TM predicts that the (100) surface of NiAgIn2 (Imm2) (8.8 Å film) (remark: doubtful: it includes the strain energy of another functional's geometry) has a surface energy σ of 1.18 J/m2.

PBEsol predicts that a neutral Y vacancy in YPt6B2 (P6/mmm) (54-atom cell) has a density of states N(E) averaged over approximately E_F ± 0.4 eV of 0.310 states/eV per atom.